DFT results

- ZnGeF₄ in C2/c: r²SCAN+rVV10 3d-projected electron count per Zn site in the occupied bands 9.9, centre of gravity of the occupied Zn 3d states with respect to the top of the valence band -5.16 eV, 4s-projected electron count per Ge site in the occupied bands 1.7, centre of gravity of the occupied Ge 4s states with respect to the top of the valence band -4.55 eV, 4p-projected electron count per Ge site in the occupied bands 0.9, centre of gravity of the occupied Ge 4p states with respect to the top of the valence band -4.50 eV
- α-cobalt in P6₃/mmc: r²SCAN 3d-projected electron count per Co site in the occupied bands 7.8, E_F-referenced center of mass of the occupied Co 3d partial DOS -2.70 eV
- SrMnF₅ in C2/c: r²SCAN+U 3d-projected electron count per Mn site in the occupied bands 4.7, centre of gravity of the occupied Mn 3d states with respect to the top of the valence band -3.46 eV, 2p-projected electron count per F site in the occupied bands 5.7, centre of gravity of the occupied F 2p states with respect to the top of the valence band -3.46 eV
- Ca₃Ga₂Si₂ in Immm: r²SCAN 4s-projected electron count per Ga site in the occupied bands 1.1, E_F-referenced center of mass of the occupied Ga 4s partial DOS -7.27 eV, 4p-projected electron count per Ga site in the occupied bands 2.7, E_F-referenced center of mass of the occupied Ga 4p partial DOS -3.10 eV, 3p-projected electron count per Si site in the occupied bands 3.7, E_F-referenced center of mass of the occupied Si 3p partial DOS -2.31 eV